Simulation summary

AlMo2TiC2 MAX phase, rhenium replacing molybdenum (Re(Mo)), site fraction 1/16 / r2SCAN+SOC (remark: doubtful: it includes the strain energy of another functional's geometry) / substitutional energy: 0.51 eV